First-principles data

Task: estimate the r²SCAN+rVV10 on rescaled r²SCAN geometries result for interstitial N in NbC (space group Fm-3m) (another low site, N takes a site of C and pushes that atom out, N next to 6 Nb and 1 C, host C displaced off the lattice sites, 0.21 Å from the nearest ideal C site) (remark: not checked against measurements).
Answer: energy relative to the most stable r2SCAN site (N with 1 C neighbors) excluding zero-point energy 0.06 eV

Task: estimate the r²SCAN+rVV10 on rescaled r²SCAN geometries result for the point defect C_{i} in RhSi (space group Pnma) (another low-lying configuration, carbon surrounded by 3 silicon and 2 rhodium atoms, 1.43 Å from the nearest rhodium position in the pristine host) (remark: not checked against measurements).
Answer: site energy relative to the r2SCAN minimum, C surrounded by 3 Si and 2 Rh with displaced host Si, ZPE-uncorrected 0.05 eV